Computed values

## Mo₂Ta₃ (space group No. 166)
r2SCAN results
average volume per atom: 16.9 Å³/atom

## GdNa₃I₆ (space group No. 5)
r2SCAN results
average volume per atom: 39.6 Å³/atom